non-crystalline HfO2 with 6.7 surface OH groups per square nanometer, reaction OH* + EtOH → OEt* + H2O (EtOH = ethanol), cell footprint 1.19 nm² by r2SCAN+rVV10 (remark: one patch of a glass that a learned potential made) → QTAIM charge of the reacting Hf atom at the transition state 2.74 e, QTAIM charge of the reacting H atom at the transition state 0.62 e